formula; space group; case; theory; mean screening shift of Pd 3d5/2 [eV]
Th2Pd2Bi; P4/mbm; element: Pd; r²SCAN; 0.70
Sc3Pd2Bi3; P3m1; element: Pd; r²SCAN; 0.95
LaPd2H2; P6/mmm; -; r²SCAN; 0.72